Computed values

Crystal & Space group & System & Theory & Remark & Result \\
\hline
orthorhombic NiSi (nickel monosilicide) & Pnma, No. 62 & substitutional-interstitial As-H pair (As on the Si site), MnP-type structure, 96-site supercell & RPBE on rescaled r2SCAN geometries & not checked against measurements & binding energy of the lowest-energy configuration found (positive = attractive) -0.003 eV \\
cubic Al (aluminum) & Fm3̄m, No. 225 & pair of substitutional Cu and Ti atoms on the Al sublattice, 108 atoms in the defect-free supercell & RPBE on rescaled r2SCAN geometries & the same calculation in r2SCAN missed its lab check on indium's pairs in Cu and Ag; may not be converged with the k-mesh & binding energy of the lowest-energy configuration found (positive = attractive) 0.029 eV \\
cubic Rh (rhodium metal) & Fm3̄m, No. 225 & substitutional-interstitial Al-H pair (Al on the Rh site), 4.25 Å pair in a 108-site cell, 1 host atom common to both first shells, H–Rh coordination number 6 & r2SCAN & not checked against measurements & binding energy of the complex (positive if association is favoured) 0.017 eV \\
Cu & Fm-3m & Co-O pair (Co on Cu's site and interstitial O), 108-site supercell, 1.91 Å apart, sharing 4 host neighbours, O beside 5 Cu & RPBE on rescaled r2SCAN geometries & not checked against measurements & binding energy of the complex (positive if association is favoured) 0.235 eV \\